DFT results

Formula, Method, Result
Ti on Ag(111) in pseudomorphic registry, r2SCAN+rVV10, "ε∥ vs. own hcp (0001) (+ tensile, − compressive) -1.5 %"
Pt grown pseudomorphically on clean θ-TaN(0001) with Ta termination, r2SCAN+rVV10, "film strain from lattice mismatch, own FCC (111) reference (+ = tensile, − = compressive) 5.6 %"
Ir on Cu(100) in pseudomorphic registry, r2SCAN+rVV10, "film strain from lattice mismatch, own FCC (100) reference (+ = tensile, − = compressive) -7.1 %"
pseudomorphic Pt on Al(100), r2SCAN+rVV10, "film strain from lattice mismatch, own FCC (100) reference (+ = tensile, − = compressive) 1.6 %"
Cu on Pd(110) in pseudomorphic registry, r2SCAN+rVV10, "film strain from lattice mismatch, own FCC (110) reference (+ = tensile, − = compressive) 9.3 %"
zirconium film strained to the in-plane lattice constant of bare TiC(100), r2SCAN+rVV10, in-plane misfit strain with respect to fcc (100) of the same atomic volume (positive in tension) -4.7 %
coherent epitaxial Cu layer on the clean TiN(111) surface with Ti as the outermost substrate layer, r2SCAN+rVV10, "film strain from lattice mismatch, own FCC (111) reference (+ = tensile, − = compressive) 18.6 %"
Fe on Au(110) in pseudomorphic registry, r2SCAN+rVV10, in-plane misfit strain with respect to fcc (110) of the same atomic volume (positive in tension) 14.0 %
Fe on Pd(100) in pseudomorphic registry, r2SCAN+rVV10, in-plane biaxial strain relative to the film's own bulk bcc (100) (positive = tensile) -3.6 %
Ni on Pt(110) in pseudomorphic registry, r2SCAN+rVV10, "film strain from lattice mismatch, own FCC (110) reference (+ = tensile, − = compressive) 13.3 %"
pseudomorphic Pt on Au(111), r2SCAN+rVV10, "film strain from lattice mismatch, own FCC (111) reference (+ = tensile, − = compressive) 4.5 %"
coherent epitaxial Ag layer on the clean TiN(111) surface with Ti as the outermost substrate layer, r2SCAN+rVV10, "film strain from lattice mismatch, own FCC (111) reference (+ = tensile, − = compressive) 3.6 %"
V on Nb(100) in pseudomorphic registry, r2SCAN+rVV10, in-plane biaxial strain relative to the film's own bulk bcc (100) (positive = tensile) 10.7 %